Simulation summary

According to r²SCAN+rVV10, Sr<sub>2</sub>BaI<sub>6</sub> (C2/m) has a distance between the nearest strontium and iodine atoms of 3.28 Å and a distance between the nearest barium and iodine atoms of 3.42 Å.
According to DFT-r2SCAN, Zn<sub>5</sub>Y<sub>6</sub>Si (Cmmm) has a distance between the nearest yttrium and zinc atoms of 2.97 Å and a distance between the nearest yttrium and silicon atoms of 3.05 Å.